Simulation summary

At the r2SCAN+rVV10 level, Li substituting for Sn in SnSb2Se2Te2 [R3m] (1 in 4) shows a unit-cell edge length a of 4.159 Å, a c of 41.07 Å, an average distance from the dopant site to its 3 nearest neighbors of 2.557 Å and a change in cell volume per atom of -2.095 %.
According to DFT-r2SCAN, NiRu3Al4 [Im-3m] has a heat of formation of -0.76 eV per atom.
At the DFT-PBE level, CaLaSn [P63/mmc] shows a theoretical density of 5.242 g cm⁻³, an average nearest-neighbor distance ⟨dNN⟩ of 3.316 Å, a unit-cell edge length a of 5.506 Å, a c of 7.182 Å, an average distance from La to its 11 nearest neighbors of 3.640 Å and an average distance from Ca to its 11 nearest neighbors of 3.512 Å.
At the PBE0@PBE level, orthorhombic germanium monosulfide shows a calculated E_gap of 2.34 eV. Experimentally, it has a band gap of 1.6 eV.
At the DFT-PBEsol level, the (100) surface of YNi₂B₂C (yttrium nickel borocarbide) [I4/mmm, #139] (3.5 Å film) shows a γ_surf of 2.38 J m⁻².
At the DFT (LDA) level, the (111) surface of beta1-trinickel silicide (10.1 Å film) shows a density of electronic states g(E) within roughly 0.2 eV on either side of the Fermi level of 0.954 states/eV per atom.
According to DFT-PBE, the (112̄0) surface of Cd₂SSe [P3m1, #156] (6.4 Å film) has an E_vac − E_VBM of 5.95 eV.
According to r2SCAN+D3(BJ), Sn₂Pt₂SbS₇ [P3m1, #156] (far pair) has a calculated gap between the highest occupied and lowest unoccupied levels of 0.000 eV.
According to HSE06@PBE, a sheet of Sn2Ge2S3Te [Pm] (1 layer) has a calculated E_gap of 0.69 eV.
According to DFT-PBEsol, C15 ZrZn₂ [Fd3̄m, #227] (remark: doubtful) has a density of electronic states g(E) within roughly 0.4 eV on either side of the Fermi level of 0.945 states/eV per atom.
At the PET-OMAD-S (machine-learned potential) level, Lu replacing Ca (LuCa) in CaAgGaSb₂ [P3m1, #156] (1 in 6) shows a substitutional energy of 0.36 eV.
According to DFT-PBE, the (112̄0) surface of Pb₂PF [R3̄m, #166] (8.3 Å film) has a γ_surf of 0.31 J m⁻².